Computed values

Q: What does r²SCAN give for magnesium indium osmium oxide (Mg2InOsO6) (#146)?
A: The formation energy per atom is -2.0 eV per atom.

Q: What does r²SCAN give for magnesium iron germanide (MgFeGe2) (#63)?
A: The formation energy per atom is 0.0 eV per atom.

Q: What does r²SCAN give for YTiIrO6 (C2/c)?
A: The formation energy per atom is -2.5 eV per atom.

Q: What does r²SCAN give for Ti2GaSi (Amm2)?
A: The formation energy per atom is -0.6 eV per atom.

Q: What does r²SCAN give for intermetallic Zr4CoAg (#124)?
A: The formation energy per atom is -0.1 eV per atom.

Q: What does r2SCAN+rVV10 give for barium bismuth sulfide (Ba2Bi2S5) (#12)?
A: The formation energy per atom is -1.3 eV per atom.

Q: What does r²SCAN give for intermetallic CoNi2Rh (#40)?
A: The formation energy per atom is 0.0 eV per atom.

Q: What does r²SCAN give for barium strontium palladium oxide (BaSrPdO4) (#107)?
A: The formation energy per atom is -2.0 eV per atom.

Q: What does r2SCAN+rVV10 give for intermetallic Ba3In4Bi4 (#71)?
A: The formation energy per atom is -0.7 eV per atom.

Task: estimate the r2SCAN+U result for CuGeO3 (Pbam).
Answer: formation energy per atom -1.5 eV per atom

Task: estimate the r2SCAN+rVV10 result for Sr6Ge2NF (#225).
Answer: formation energy per atom -1.2 eV per atom

Q: What does r²SCAN give for Zr4C2O (#12)?
A: The formation energy per atom is -1.4 eV per atom.